Compound & Symmetry & Case & Functional & Remark & Electron effective mass [m_e] \\
\hline
BaSrZrTiO6 & Pmm2 & -0.8% uniaxial strain along [001] & DFT (PBEsol) & doubtful: the result may have an error that comes from the set-up or the analysis & 0.59 \\
InGa3Se3S & P3m1 & at 4.5 GPa & GLLB-SC & doubtful & 0.59 \\
scheelite-type silver pertechnetate & - & - & DFT (PBE) & - & 1.14 \\
BaAl2ZrO6 & P4/mmm & - & r2SCAN meta-GGA & - & 0.65 \\
TlSbO2 & P4mm & - & PBE+D3(BJ) & - & 0.31 \\
ordered MoS0.25Se1.75 & Pm & -1.5% biaxial strain in the (001) plane & DFT-LDA & doubtful & 0.51 \\
LiCa2LaTi4O12 & I4/mmm & - & PBE+U & doubtful & 0.63 \\
Sc2Ge2Te5 & P-3m1 & -1% biaxial strain in the (0001) plane & DFT-LDA & - & 0.52 \\
InGa2AlS6 & Cm & - & PBE+D3 & - & 0.17 \\
ordered Cd0.25Zn0.75Se & P-43m & -0.8% biaxial strain in the (001) plane & DFT (PBEsol) & - & 0.08 \\
Ta2O5 (tantalum pentoxide) & Cmmm & -1.5% uniaxial strain along [100] & r2SCAN meta-GGA & doubtful & 0.44 \\
SnMgSiGeN4 & Cm & +1% biaxial strain in the (001) plane & DFT (PBEsol) & - & 0.60 \\
ordered Na0.5Li0.5S & P3m1 & - & rSCAN & - & 0.54 \\
AlNbO4 (aluminum niobate) & P21/c & - & DFT (PBE) & doubtful & 1.18 \\
AlF3 (aluminum fluoride) & Pm-3m & -3% biaxial strain in the (001) plane, other dimensions held & vdW-DF-cx & - & 0.58 \\
ordered MoS1.5Te0.5 & - & 2D slab & GLLB-SC & - & 0.47 \\